Computed values

[LDA] SnS2, 2D form, two layers, turned 180°, S over a deeper S: valence band maximum below the vacuum level = 6.88 eV
[rev-vdW-DF2] WTe2, sheet: formation energy from the elements = 0.03 eV atom⁻¹